wurtzite Al$_{0.67}$Sc$_{0.33}$N co-doped with Zn on 2.08% of cation sites and O on 2.08% of anion sites, zero stress, one Al$_{31}$Sc$_{16}$ZnN$_{47}$O special quasirandom structure (SQS); r²SCAN+rVV10; mean BEC of Al perpendicular to c 2.64 e; mean Born dynamical charge of Al along [0001] or [001] (c axis) 2.78 e; mean BEC of Sc perpendicular to c 2.98 e; mean Born dynamical charge of Sc along [0001] or [001] (c axis) 3.30 e; mean BEC of Zn perpendicular to c 1.83 e; mean Born dynamical charge of Zn along [0001] or [001] (c axis) 1.81 e